Computed values

We ran PBE0-D3(BJ)/SMD//B3LYP-D4 on the aqueous cleavage of the Si-F bond of Si(SiH3)3-F (a cluster model of silicon after a halogen's etch) by OH⁻ (no further explicit waters, etchant at 1 mol/L, associative path) (remark: this method missed its lab check; no saddle was found, so a constrained structure stands in for it; with so few waters the separated reactants lie too high, so the etchant seems too reactive) and found that its Gibbs energy of activation Δ‡G for TS1 measured from the isolated reactants (formation of the Si-O bond, 25 °C) is 23.3 kJ/mol.

We ran ωB97M-V/SMD//B3LYP-D4 on the aqueous oxidation of the Si-Si bond of SiH2(OH)-Si(SiH3)3 (a cluster model of silicon) by peracetic acid (3 further explicit waters, etchant at 1 mol/L, multistep oxidation) (remark: this method missed its lab check; in ωB97M-V/SMD it lies below a neighboring minimum, so is no barrier from that side) and found that its free energy of TS1 (Si–O formation with H transfer) relative to the isolated reactants at 25 °C is 64.9 kJ/mol.

When the reaction of OH⁻ with GeH(GeH3)2-H (a germanium cluster model) in water that breaks the Ge–H bond (1 further explicit water, etchant at 1 mol/L, direct path with no adduct) is calculated with ωB97M-V/SMD//B3LYP-D4 (remark: this method missed its lab check; no saddle was found, so a constrained structure stands in for it; with so few waters the separated reactants lie too high, so the etchant seems too reactive), the Gibbs free energy change from the isolated reactants to the first transition state, where the germanium–oxygen bond forms and the germanium–hydrogen bond breaks, at 25 °C is 98.2 kJ/mol.

When the H3PO4-promoted aqueous hydrolysis of the Si-Si bond of SiH(SiH3)2-SiH3 (Si cluster model) (with 3 extra explicit water molecules and 1 M etchant, via an associative route) is calculated with ωB97M-V/C-PCM//B3LYP-D4 (remark: this method missed its lab check; in ωB97M-V/SMD it lies below a neighboring minimum, so is no barrier from that side), the G_rel of the 1st TS (Si–O formation with 2-fold H transfer, 25 °C, separated reactants as reference) is 146.4 kJ/mol.

We ran LC-ωPBE-D3(BJ)/SMD//B3LYP-D4 on Si–Si bond rupture in aqueous medium with F⁻ as the etching species (silicon represented by the cluster SiH2(OH)–Si(OH)3) (with 3 extra explicit water molecules and 1 M etchant, via an associative route) (remark: this method missed its lab check; the vibrations don't confirm a saddle) and found that its Gibbs energy of activation Δ‡G for TS1 measured from the isolated reactants (formation of the Si-F bond, 25 °C) is 41.8 kJ/mol.

When Si–H bond scission in SiF3-H by F⁻(aq) (with 3 extra explicit water molecules and 1 M etchant, via an associative route) is calculated with ωB97M-V/C-PCM//B3LYP-D4 (remark: this method missed its lab check; no saddle was found, so a constrained structure stands in for it), the Gibbs energy of activation Δ‡G for TS1 measured from the isolated reactants (formation of the Si-F bond, 25 °C) is 35.6 kJ/mol.

We ran LC-ωPBE-D3(BJ)/SMD//B3LYP-D4 on the aqueous oxidation of the Si-Si bond of Si(OH)-Si at a corner of a ten-atom cage cut from silicon and capped with H, as on a (111) face (a cluster model of silicon) by H2O2 (with 3 extra water molecules treated explicitly, 1 mol L⁻¹ etchant, oxidation via a multistep mechanism) (remark: this method missed its lab check; in ωB97M-V/SMD it lies below a neighboring minimum, so is no barrier from that side) and found that its free energy of TS1 (Si–O formation with H transfer) relative to the isolated reactants at 25 °C is 86.5 kJ/mol.

We ran ωB97M-V/SMD//B3LYP-D4 on the aqueous cleavage of the Ge-O bond of GeH2(GeH3)-OH (a cluster model of germanium) by H2O2 (keeping its O-O bond) (with 3 extra explicit water molecules and 1 M etchant, via an associative route) (remark: this method missed its lab check; in ωB97M-V/SMD it lies below a neighboring minimum, so is no barrier from that side) and found that its G_rel of the 1st TS (Ge–O formation with 2-fold H transfer, 25 °C, separated reactants as reference) is 95.7 kJ/mol and its Gibbs free energy of TS2 (Ge–O bond cleavage with 2 H transfers) relative to the separated reactants at 25 °C is 96.2 kJ/mol.

When Ge-Si bond oxidation in an aqueous medium with HO2⁻ as the oxidant (SiGe represented by a GeHF2-SiH3 cluster) (with 3 extra water molecules treated explicitly, 1 mol L⁻¹ etchant, oxidation via a multistep mechanism) is calculated with ωB97M-V/C-PCM//B3LYP-D4 (remark: this method missed its lab check; no saddle was found, so a constrained structure stands in for it), the Gibbs energy of activation Δ‡G for TS1 measured from the isolated reactants (formation of the Ge-O bond, 25 °C) is 17.1 kJ/mol.

When Ge–Ge oxidation in GeHF2–GeH3 (Ge cluster model) by CH3CO3H(aq) (with 3 extra water molecules treated explicitly, 1 mol L⁻¹ etchant, oxidation via a multistep mechanism) is calculated with r2SCAN-D4/SMD//B3LYP-D4 (remark: this method missed its lab check; in ωB97M-V/SMD it lies below a neighboring minimum, so is no barrier from that side), the free energy of TS1 (Ge–O formation with H transfer) relative to the isolated reactants at 25 °C is 20.2 kJ/mol.

We ran PBE0-D3(BJ)/SMD//B3LYP-D4 on the aqueous cleavage of the Si-N bond of Si(OH)3-NHSi(CH3)3 (a cluster model of SiCN) by F⁻ (3 further explicit waters, etchant at 1 mol/L, associative path) (remark: this method missed its lab check; in ωB97M-V/SMD it lies below a neighboring minimum, so is no barrier from that side) and found that its Gibbs energy of activation Δ‡G for TS1 measured from the isolated reactants (formation of the Si-F bond, 25 °C) is 47.3 kJ/mol.

When Ge-Si bond breaking by OH⁻(aq) in SiGe modeled as a GeF3-SiH3 cluster (with 3 extra explicit water molecules and 1 M etchant, via an associative route) is calculated with LC-ωPBE-D3(BJ)/SMD//B3LYP-D4 (remark: this method missed its lab check; no saddle was found, so a constrained structure stands in for it; in ωB97M-V/SMD it lies below a neighboring minimum, so is no barrier from that side), the free energy of TS1 (Ge–O formation with H transfer) relative to the isolated reactants at 25 °C is 35.8 kJ/mol.

When the aqueous cleavage of the B-O bond of BF2-OSi(OH)3 (a cluster model of borosilicate glass) by water (helped by H3PO4) (3 further explicit waters, etchant at 1 mol/L, associative path) is calculated with ωB97M-V/C-PCM//B3LYP-D4 (remark: this method missed its lab check; no saddle was found, so a constrained structure stands in for it; in ωB97M-V/SMD it lies below a neighboring minimum, so is no barrier from that side), the Gibbs energy of activation Δ‡G for TS1 measured from the isolated reactants (formation of the B-O bond, 25 °C) is 9.8 kJ/mol.

When the aqueous oxidation of the Ge-Si bond of GeH(SiH3)(OH)-SiH3 (a cluster model of SiGe) by HO2⁻ (3 further explicit waters, etchant at 1 mol/L, multistep oxidation) is calculated with LC-ωPBE-D3(BJ)/SMD//B3LYP-D4 (remark: this method missed its lab check; the vibrations don't confirm a saddle), the Gibbs energy of activation Δ‡G for TS1 measured from the isolated reactants (formation of the Si-O bond, 25 °C) is 28.2 kJ/mol.

When the oxidative attack of H2O2 on the Si–Si bond of Si(SiH3)3–SiH3 (a cluster representing silicon) in water (with 3 extra water molecules treated explicitly, 1 mol L⁻¹ etchant, oxidation via a multistep mechanism) is calculated with LC-ωPBE-D3(BJ)/SMD//B3LYP-D4 (remark: this method missed its lab check; in ωB97M-V/SMD it lies below a neighboring minimum, so is no barrier from that side), the G_rel of the 1st TS (Si–O formation with 2-fold H transfer, 25 °C, separated reactants as reference) is 104.6 kJ/mol.

When the splitting of the silicon–fluorine bond of SiH2(SiH3)–F (a cluster mimicking silicon etched with a halogen) by OH⁻ in water (with 3 extra explicit water molecules and 1 M etchant, via an associative route) is calculated with LC-ωPBE-D3(BJ)/SMD//B3LYP-D4 (remark: this method missed its lab check; no saddle was found, so a constrained structure stands in for it; in ωB97M-V/SMD it lies below a neighboring minimum, so is no barrier from that side), the free energy of TS1 (Si–O formation with H transfer) relative to the isolated reactants at 25 °C is 33.6 kJ/mol.